Calculated properties

chalcopyrite In$_{0.5}$Ga$_{0.5}$As by r2SCAN+rVV10 -> formation energy -0.39 eV/atom
YBeVO4 [Pnma] by r²SCAN -> net magnetic moment 0.00 μB/atom
rhombohedral Y$_{2}$CTe [#166], temperature: 300 by Boltzmann equation in PET-MAD, on a structure that the potential relaxed and DFT didn't -> mean lattice thermal conductivity at 300 K by the Boltzmann equation in a learned potential 6.28 W/(m K), lattice thermal conductivity in its best direction at 300 K by the Boltzmann equation in a learned potential 8.26 W/(m K), lattice thermal conductivity in its worst direction at 300 K by the Boltzmann equation in a learned potential 5.29 W/(m K), ratio of the best direction's lattice thermal conductivity to the worst's at 300 K by the Boltzmann equation in a learned potential 1.56, mean lattice thermal conductivity with one isotope of each element at 300 K by the Boltzmann equation in a learned potential 6.43 W/(m K), mean width of the phonons, as a share of their frequency, at 300 K by the Boltzmann equation in a learned potential 2.00 %
zinc silicate-II, temperature: 300 by r²SCAN -> lattice thermal conductivity in its best direction at 300 K by the Boltzmann equation in r2SCAN 11.02 W/(m K), mean lattice thermal conductivity with one isotope of each element at 300 K by the Boltzmann equation in r2SCAN 10.75 W/(m K), share of the heat-carrying phonons' scattering that is by four-phonon collisions at 300 K by the Boltzmann equation in r2SCAN 6.2 %, free path beyond which half of the heat is carried at 300 K by the Boltzmann equation in r2SCAN 81.0 nm, lattice thermal conductivity along a at 300 K by the Boltzmann equation in r2SCAN 10.22 W/(m K), lattice thermal conductivity along b at 300 K by the Boltzmann equation in r2SCAN 10.22 W/(m K)
orthorhombic Li$_{3}$B$_{2}$C$_{6}$ [#42] by r²SCAN -> phonon-limited resistivity at 300 K along the best direction in r2SCAN 5.42 μΩ cm, ratio of the highest to the lowest resistivity by direction in r2SCAN 2.70, phonon-limited resistivity at 77 K by Ziman's formula in r2SCAN 0.32 μΩ cm, rise of the phonon-limited resistivity with temperature at 300 K in r2SCAN 0.610 % per K, Drude lifetime of the electrons at 300 K in r2SCAN 28.4 fs, plasma energy in r2SCAN 4.62 eV
tetragonal Pd$_{3}$Pt$_{2}$GaI$_{2}$ [#119] by r²SCAN -> shear modulus 20 GPa, Young's modulus 49 GPa
orthorhombic Zn$_{2}$GeS$_{2}$ (010) surface [#44] by r²SCAN -> surface energy 0.48 J/m2
monoclinic Ca$_{3}$Mo$_{2}$O$_{7}$ [#9] by r2SCAN+U (remark: without scattering by spins) -> lattice thermal conductivity along a at 300 K by the Boltzmann equation in r2SCAN+U 4.29 W/(m K), lattice thermal conductivity along b at 300 K by the Boltzmann equation in r2SCAN+U 5.03 W/(m K), lattice thermal conductivity along c at 300 K by the Boltzmann equation in r2SCAN+U 5.58 W/(m K), lattice thermal conductivity in its best direction at 300 K by the Boltzmann equation in r2SCAN+U 5.58 W/(m K), mean lattice thermal conductivity with one isotope of each element at 300 K by the Boltzmann equation in r2SCAN+U 5.00 W/(m K)
HgZnSi2As4 [I-42m], (001) surface by r²SCAN -> surface energy 0.48 J/m2
monoclinic CuTiNbO$_{5}$ [#4] by HSE -> net magnetic moment 0.00 μB/atom
AlSBr [P213], temperature: 300 by Boltzmann equation in PET-MAD, on a structure that the potential relaxed and DFT didn't -> share of the lattice thermal conductivity that is tunnelling between modes at 300 K by the Boltzmann equation in a learned potential 34.00 %, share of the heat-carrying phonons' scattering that is by four-phonon collisions at 300 K by the Boltzmann equation in a learned potential 13.0 %, free path beyond which half of the heat is carried at 300 K by the Boltzmann equation in a learned potential 11.2 nm, lattice thermal conductivity along a at 300 K by the Boltzmann equation in a learned potential 0.44 W/(m K), lattice thermal conductivity along b at 300 K by the Boltzmann equation in a learned potential 0.44 W/(m K), lattice thermal conductivity along c at 300 K by the Boltzmann equation in a learned potential 0.44 W/(m K)
trigonal In$_{2}$C$_{3}$Te$_{3}$ [#156], temperature: 300 by r2SCAN+rVV10 -> share of the heat-carrying phonons' scattering that is by four-phonon collisions at 300 K by the Boltzmann equation in r2SCAN 3.7 %, free path beyond which half of the heat is carried at 300 K by the Boltzmann equation in r2SCAN 161.7 nm